DFT results

Ga5AlN6 in Cm, +1.2% biaxial strain in the (001) plane by PBE => longest Al–X distance (X = first-shell neighbor) 1.936 Å, (001) out-of-plane strain -0.547 %
monoclinic Sc3InAl2N6 in C2, #5, [001] axis strained uniaxially by -2% by r²SCAN => longest Al–X distance (X = first-shell neighbor) 2.147 Å, ⟨ε_⊥⟩ 0.431 %